crystal & space group & case & theory & remark & result \\
\hline
Mg5In & P-62m & neutral Mg vacancy (next to 3 In and 9 Mg), 36-atom cell & r²SCAN & - & density of states N(E) averaged over approximately E$_F$ ± 0.4 eV 0.346 states/eV per atom \\
triclinic WMo$_2$AlN$_4$ & P1 & sulfur incorporated on the nitrogen sublattice (S$_{N}$) (next to 1 Mo and 2 W), 1 in 12 & PBE & - & density of states N(E) averaged over approximately E$_F$ ± 0.4 eV 0.380 states/eV per atom \\
α-Sn & Fd$\bar{3}$m & neutral lattice vacancy (V$_{Sn}$), 32-atom cell & PBEsol & - & density of states N(E) averaged over approximately E$_F$ ± 0.4 eV 0.335 states/eV per atom \\
cubic ScTi$_3$N$_4$ & Pm$\bar{3}$m & - & revPBE & - & density of states N(E) averaged over approximately E$_F$ ± 0.4 eV 0.397 states/eV per atom \\
tetragonal Sr$_2$ZrRuO$_6$ & I4/m & fluorine incorporated on the oxygen sublattice (F$_{O}$) (4-fold site), 16.7% F & PBEsol & - & density of states N(E) averaged over approximately E$_F$ ± 0.4 eV 0.365 states/eV per atom; degree of spin polarisation around E$_F$ -53.34 %; total spin magnetic moment of the cell 0.999 μ_B; maximum atom-resolved spin moment 0.743 μ_B \\
tetragonal MoSiAs & P4/nmm & - & MS2 & - & density of states N(E) averaged over approximately E$_F$ ± 0.4 eV 0.538 states/eV per atom \\
cubic Hf$_3$InN$_4$ & Pm$\bar{3}$m & neutral vacancy on the hafnium sublattice (V$_{Hf}$), 32-atom cell & PBEsol & - & density of states N(E) averaged over approximately E$_F$ ± 0.4 eV 0.190 states/eV per atom \\
hexagonal TaMoN$_2$ & P$\bar{6}$m2 & - & r2SCAN+rVV10 & - & density of states N(E) averaged over approximately E$_F$ ± 0.4 eV 0.419 states/eV per atom \\
tetragonal WSi2 & I4/mmm & under -0.5% of biaxial strain in the (001) plane & r²SCAN & - & density of states N(E) averaged over approximately E$_F$ ± 0.4 eV 0.094 states/eV per atom \\
cubic Pd$_3$Li & Pm$\bar{3}$m & arsenic incorporated on the lithium sublattice (As$_{Li}$), 1 in 8 & PBE & - & density of states N(E) averaged over approximately E$_F$ ± 0.4 eV 0.833 states/eV per atom \\
GaAlNP & R3m & neutral N-on-P antisite, 52-atom cell & r²SCAN & - & density of states N(E) averaged over approximately E$_F$ ± 0.4 eV 0.086 states/eV per atom \\
orthorhombic Si$_4$CGe$_3$ & Amm2 & antimony incorporated on the germanium sublattice (Sb$_{Ge}$) (site 2 of 2), 1 in 12 & optB88-vdW & - & density of states N(E) averaged over approximately E$_F$ ± 0.4 eV 0.138 states/eV per atom \\
1T'-MoTe$_2$ & - & bismuth incorporated on the tellurium sublattice (Bi$_{Te}$) (site 2 of 4), 12.5% Bi & SCAN & - & density of states N(E) averaged over approximately E$_F$ ± 0.4 eV 0.369 states/eV per atom \\
NbWMo2S8 & P1 & As substituting for S (site 5 of 8), 1 in 24 & PBE+D3(BJ) & doubtful & density of states N(E) averaged over approximately E$_F$ ± 0.4 eV 0.299 states/eV per atom \\
oP10-CrB$_4$ & - & - & PBEsol & - & density of states N(E) averaged over approximately E$_F$ ± 0.4 eV 0.120 states/eV per atom \\
tetragonal WMo$_3$Ge$_4$Si$_4$ & P4mm & neutral tungsten-on-molybdenum antisite defect (W$_{Mo}$) (next to 5 Ge and 5 Si), 24-atom cell & WC & - & density of states N(E) averaged over approximately E$_F$ ± 0.4 eV 0.187 states/eV per atom \\
rhombohedral Ga$_4$C & R$\bar{3}$m & - & r²SCAN & - & density of states N(E) averaged over approximately E$_F$ ± 0.4 eV 0.260 states/eV per atom \\
LiIn3 & Pm-3m & Zn substituting for In, 1 in 24 & PBEsol & doubtful & density of states N(E) averaged over approximately E$_F$ ± 0.4 eV 0.341 states/eV per atom \\
monoclinic ZrTiSiGe & Pm & aluminum incorporated on the silicon sublattice (Al$_{Si}$) (next to 2 Ge, 4 Ti and 3 Zr), 25% Al & PW91 & - & density of states N(E) averaged over approximately E$_F$ ± 0.4 eV 0.424 states/eV per atom \\
rhombohedral SnSiGe$_2$ & R3m & antimony incorporated on the tin sublattice (Sb$_{Sn}$), 1 in 7 & AM05 & - & density of states N(E) averaged over approximately E$_F$ ± 0.4 eV 0.156 states/eV per atom \\
orthorhombic Ti$_2$CSi & Pmm2 & under +0.8% of biaxial strain in the (001) plane (on the ordered crystal's own axes) & LDA & - & density of states N(E) averaged over approximately E$_F$ ± 0.4 eV 0.648 states/eV per atom \\
TaSiC2 & P3m1 & - & LDA & doubtful & density of states N(E) averaged over approximately E$_F$ ± 0.4 eV 0.412 states/eV per atom \\
SrCaHfRuO6 & I-4 & - & rSCAN & - & density of states N(E) averaged over approximately E$_F$ ± 0.4 eV 0.247 states/eV per atom; degree of spin polarisation around E$_F$ -99.22 %; maximum atom-resolved spin moment 1.447 μ_B \\
KNaVF6 & F-43m & Fe substituting for V, 1 in 4 & PBEsol & doubtful & density of states N(E) averaged over approximately E$_F$ ± 0.4 eV 0.318 states/eV per atom; degree of spin polarisation around E$_F$ 97.57 % \\
trigonal WTaS$_3$Se & P3m1 & - & r2SCAN+rVV10 & - & density of states N(E) averaged over approximately E$_F$ ± 0.4 eV 0.339 states/eV per atom \\
monoclinic TaNbO$_3$ & Cm & neutral oxygen self-interstitial (O$_{i}$), 30-atom cell & PBEsol & - & density of states N(E) averaged over approximately E$_F$ ± 0.4 eV 0.254 states/eV per atom \\
tetragonal ScTiN$_2$ & P4/mmm & - & PBEsol & - & density of states N(E) averaged over approximately E$_F$ ± 0.4 eV 0.288 states/eV per atom \\
trigonal WNbS$_2$Se$_2$ & P3m1 & - & LDA & - & density of states N(E) averaged over approximately E$_F$ ± 0.4 eV 0.378 states/eV per atom \\
Ge5C & P-62m & As substituting for C, 25% As & PBE & doubtful & density of states N(E) averaged over approximately E$_F$ ± 0.4 eV 0.179 states/eV per atom \\
rhombohedral Pt$_3$Te$_5$Se & R3 & - & LDA & doubtful & density of states N(E) averaged over approximately E$_F$ ± 0.4 eV 0.365 states/eV per atom \\
Nb2WTaMo & Amm2 & - & SCAN & - & density of states N(E) averaged over approximately E$_F$ ± 0.4 eV 0.741 states/eV per atom \\
hexagonal CsTiBr$_3$ & P6$_3$/mmc & - & optB88-vdW & doubtful & density of states N(E) averaged over approximately E$_F$ ± 0.4 eV 0.592 states/eV per atom; degree of spin polarisation around E$_F$ 77.40 % \\